orthorhombic Al5CeCu2 (space group No. 71) by r2SCAN → absorptive part of the interband relative permittivity at 3 eV 21, absorptive part of the interband relative permittivity at 5 eV 6.9
rhombohedral CPtV3 (space group No. 166) by r2SCAN → absorptive part of the interband relative permittivity at 0.5 eV 57, absorptive part of the interband relative permittivity at 0.75 eV 59, absorptive part of the interband relative permittivity at 1 eV 49, absorptive part of the interband relative permittivity at 1.25 eV 36, absorptive part of the interband relative permittivity at 1.5 eV 33, absorptive part of the interband relative permittivity at 2 eV 24